| Formula | Case | Theory | Remark | Result |
|---|---|---|---|---|
| SiH(NMe2)3 adsorbed on amorphous HfO2 with 6.7 F per nm² | coverage 0.84 per nm², intact | HSE06-D3//r2SCAN+rVV10 | not checked against measurements; one small patch, and a learned potential made the glass; the surface is metastable, as it has a lower form | adsorption energy (negative if bound) -2.06 eV |
| CF4 on anatase TiO2(101) fluorinated to 5.2 nm⁻² terminal F plus 5.2 nm⁻² bridging F | non-dissociative adsorption, θ = 0.86 nm⁻² | r2SCAN+rVV10 | not checked against measurements | adsorption energy (negative if bound) -0.24 eV |
| atomic N adsorbed on hydroxylated monoclinic ZrO2(-111), with 2.3 terminal OH, 2.3 bridging OH and 2.3 H2O per nm² | θ = 0.75 nm⁻² | r2SCAN+rVV10 | not checked against measurements; at best metastable, as a reacted form is lower in r2SCAN+rVV10; a bond of the surface opens | adsorption energy (negative if bound) -1.52 eV; adsorption energy (against half a free N2 molecule) 3.28 eV |
| SiH3Cl adsorbed on Si-terminated PtSi(011) (axes b < a < c) precovered with 15.8 Si per nm² | slab cell with a surface area of 1.58 nm² | optB88-vdW//rev-vdW-DF2 | the same calculation in rev-vdW-DF2 missed its lab check on clean surfaces; the search may have missed a lower arrangement of the layer | adsorption energy (negative if bound) -0.45 eV; change in adsorption energy from the clean surface (positive if weaker) -0.05 eV |
| Al(CH3)2Cl on Al/Sc-terminated Al3Sc(111) with 7.7 preadsorbed Br atoms/nm² | slab cell with a surface area of 1.16 nm² | rev-vdW-DF2 | this method missed its lab check on clean surfaces | adsorption energy (negative if bound) -0.49 eV |
| CO/HfSi(210) (Si termination, lattice parameters b < c < a) | - | RPBE//rev-vdW-DF2 | the same calculation in rev-vdW-DF2 missed its lab check | adsorption energy (negative if bound) -0.83 eV; formation energy (against CH4(g), H2O(g) and H2(g)) 1.89 eV |
| Si3H8 on Si-terminated NbSi2(10-12) with 9.1 Cl atoms per nm² preadsorbed | slab cell with a surface area of 1.53 nm² | r2SCAN+rVV10//rev-vdW-DF2 | the same calculation in rev-vdW-DF2 missed its lab check on clean surfaces; the surface itself rearranges; an adsorbed state may be short-lived; it may split as it lands; the layer has a lower arrangement that the search missed; the search may have missed a lower arrangement of the layer; may include a further rebuilding of the surface | adsorption energy (negative if bound) -0.48 eV |
| atomic N adsorbed on bare 4H-SiC(11-20) | θ = 0.93 nm⁻² | ωB97M-V//r2SCAN+rVV10 | the same calculation in r2SCAN+rVV10 missed its lab check; a bond of the surface opens | adsorption energy (negative if bound) -4.41 eV; adsorption energy (against half a free N2 molecule) 0.60 eV |